r²SCAN predicts that Li on Ga's site in Ga3AlP4 [P-43m] (an ordered alloy) (remark: this charge state isn't settled) has a r_min(Li–Ga), charge state q = +4 of 2.46 angstrom and an off-center displacement of Li (charge state +4) of 2.39 angstrom.